r2SCAN+U gives tetragonal CuCrO4 (space group I-4, No. 82) a volume of 14.1 Å³/atom.
r²SCAN predicts that cubic MgIrSb (space group F-43m, No. 216) has a volume of 20.0 Å³/atom.
r²SCAN predicts that tetragonal CaPd6Sn (space group P4/mmm, No. 123) has a density of 9.99 g/cm³, an energy above competing phases of 28 meV/atom, a cohesive energy of 4.25 eV/atom and a states at Fermi level of 0.41 per eV per atom.
r²SCAN gives tetragonal PrMgGe (space group P4/nmm, No. 129) (remark: 4f moments left out) a magnetic moment of 0.27 μB/atom.